DFT results

Ga₂SeS (P3m1), [112̄0] axis strained uniaxially by +2% by PBE+D3(BJ) => V/N 23.3 Å³/atom
GaScN₂ (P3m1), lattice fixed to that of ScInN₂ by mBJ => computed band gap 2.43 eV
C15 V₂Ta, (001) in-plane biaxial strain of +3.6% by PET-OMAD-S (machine-learned potential) => strain energy 23.98 meV/atom, mean in-plane stress σ_∥ (positive = tensile) 7.110 GPa
HfRu2NiSi4 (Pm), +0.5% uniaxial strain along [001] by r2SCAN => maximum distance from Ru to its first-shell neighbors 3.071 angstrom, average transverse strain -0.232 %
Ti3NbCo12 (Cmmm), at 10 GPa by PBEsol => maximum distance from Co to its first-shell neighbors 2.493 angstrom, volumetric strain -3.673 %
Nb₂FeMg₂O₈ (C2/c) by r2SCAN => computed band gap on the k-point mesh, which may exceed the true gap (0 if below 0.1 eV) 0.64 eV
TaHfC₂ (Pm), +3% shear deformation between [001] and [010] by r2SCAN => density of states within about 0.4 eV of the Fermi energy 0.235 states/eV per atom, strain energy 7.883 meV/atom, shearing stress (τ) 7.193 GPa
In₈CuAu (C222) by MACE-MPA-0 (machine-learned potential) => V/N 24.8 Å³/atom
HfSe₂ (P2₁/c) by PBE => mean first-shell distance at the Se site 2.746 angstrom
Co₂SbAsS₂ (P2₁), (001) in-plane biaxial strain of +1.6% by PET-MAD-S 1.6 (machine-learned potential) => V/N 15.9 Å³/atom
W₂Ta₃C₅ (R3̄m) by PBEsol => density of states within about 0.2 eV of the Fermi energy 0.326 states/eV per atom
Co₇Ta (P4/mmm), lattice fixed to that of MnCo₇ by LDA => net magnetization 0.76 μ_B/atom